- K2C2O4 (#55): r²SCAN phonon cutoff frequency 1724 cm^-1, maximum longitudinal phonon frequency at the Gamma point 1724 cm^-1, DOS-weighted average phonon frequency ωav 503 cm^-1, Debye temperature from the mean phonon frequency 964 K, largest phonon band gap 438 cm^-1, zero-point energy (ZPE) 93.5 meV/atom
- orthorhombic-I ZrO2: r²SCAN ν of the strongest IR band 362 cm^-1, intensity of the strongest IR band 849 km/mol, total intensity of the IR-active modes 3802 km/mol, highest polar LO phonon frequency 798 cm^-1 [lab value: ZrO2 (fluorite, Fm-3m): zone-centre LO phonon 680 cm⁻¹]
- bixbyite In2O3 (Ia-3): r²SCAN Frohlich constant for electrons 0.872, binding energy of the electron polaron 61 meV, electron polaron effective mass 0.24 m_e, hole Fröhlich coupling constant 5.29, average LO phonon energy 69 meV
- Bi2MgTe4 (#166), p-type carriers: HSE06 + spin-orbit coupling maximum power factor divided by relaxation time at 300 K with a Seebeck coefficient magnitude of at least 100 μV/K 2.5 ×10¹⁰ W/(m K² s), maximum power factor divided by relaxation time at 600 K with a Seebeck coefficient magnitude of at least 100 μV/K 6.6 ×10¹⁰ W/(m K² s)
- TmCuSn (#194): HSE06 conductivity-to-relaxation-time ratio (undoped, a direction, 300 K) 330 ×10¹⁸ per Ω m s, conductivity-to-relaxation-time ratio (undoped, a direction, 600 K) 330 ×10¹⁸ per Ω m s, conductivity-to-relaxation-time ratio (undoped, a direction, 900 K) 330 ×10¹⁸ per Ω m s, intrinsic σ/τ along c at 300 K 140 ×10¹⁸ per Ω m s, intrinsic σ/τ along c at 600 K 150 ×10¹⁸ per Ω m s, intrinsic σ/τ along c at 900 K 150 ×10¹⁸ per Ω m s
- C8H10K4O13 (#5): r2SCAN+rVV10 and r2SCAN most intense Raman peak 3031 cm^-1, percent area of the most intense Raman band 9, scattering efficiency of the strongest Raman line 26 ×10⁻⁹ per cm per sr, total Raman scattering efficiency 290 ×10⁻⁹ per cm per sr, average electronic dielectric constant 2.36
- B2 ZrRu (#221): r²SCAN maximum phonon energy 35 meV
- TaNi3 (#59): r²SCAN vibrational Helmholtz energy A_vib at 50 K 35 meV/atom, vibrational Helmholtz energy A_vib at 100 K 32 meV/atom, vibrational Helmholtz energy A_vib at 200 K 17 meV/atom, vibrational Helmholtz energy A_vib at 298 K -9 meV/atom, vibrational Helmholtz energy A_vib at 600 K -131 meV/atom, vibrational Helmholtz energy A_vib at 1000 K -352 meV/atom